DFT results

| formula | symmetry | theory | electronic density of states near the Fermi level (within about 0.2 eV) [states/eV per atom] | average band velocity magnitude at EF [10⁵ m/s] |
|---|---|---|---|---|
| LaNi2Si | R-3m | LDA | 0.701 | 4.256 |